DFT results

Within r2SCAN+rVV10, the reaction O-H* + TiBr4 → O-TiBr3* + HBr (first ligand exchange) on hydroxylated α-Al2O3(0001) surface with 15.3 nm⁻² of bridging OH (periodic cell with a 1.37 nm² cross section) is found to have a zero-point vibrational energy (ZPVE) correction to the barrier from the adsorbed state of -0.20 eV, a zero-point vibrational energy (ZPVE) correction to the transition state energy with respect to the isolated reactants of 0.00 eV, a vibrational zero-point contribution to the adsorption energy ΔE_ads in the pre-reaction complex of 0.01 eV and a ZPE contribution to ΔE_rxn (separated products relative to separated reactants) of -0.16 eV. Within r2SCAN+rVV10, the etch step Br2(g) → Br (on a further Br) + Br (on the site's neighbour Br and a further Br), with none of the surface's bonds parted (the first reaction of Br2 near the Ge-Ge back bond of (*Ge)3GeBr) on Br-terminated Ge(111) (one Br per surface Ge atom) (periodic slab with a lateral area of 1.25 nm²) is found to have a zero-point contribution to the activation barrier measured from the adsorbed reactant of 0.00 eV, a zero-point correction to the barrier measured from the separated reactants of 0.00 eV, a ZPE(adsorbed reactant state) − ZPE(separated reactants) of 0 eV and a zero-point term in the energy of reaction, referenced to the separated reactants of 0.01 eV.